Computed values

Compound & Symmetry & System & Theory & Remark & Hole effective mass (harmonic mean over directions) [m₀] & measured \\
\hline
AlPO₄ & P6₄22 & (0001)-plane biaxial strain: +2%, cell clamped out of plane & r²SCAN & doubtful & 2.917 & - \\
Li₂CuSbS₄ & Pc & - & GGA-PBEsol & - & 0.805 & - \\
SbAsTe₃ & P2₁/m & - & r²SCAN & - & 0.502 & - \\
monoclinic GaTe & C2/m & - & PBEsol+D3(BJ) & - & 0.215 & hole mass 1.34 m_e (monoclinic) \\